Simulation summary

Ge$_{4}$TeS$_{3}$Se$_{4}$ (space group P1, No. 1) | r2SCAN+D3(BJ) (remark: doubtful: it includes the strain energy of another functional's geometry) | energy of mixing ΔE$_{mix}$ (reference states: GeSSe and GeTeSe, both in space group P21/c) 11.33 meV atom⁻¹
Ge$_{4}$Te$_{3}$SSe$_{4}$ (space group P1, No. 1) | PBEsol+D3(BJ) (remark: doubtful: it includes the strain energy of another functional's geometry) | energy of mixing ΔE$_{mix}$ (reference states: GeSSe and GeTeSe, both in space group P21/c) 4.927 meV atom⁻¹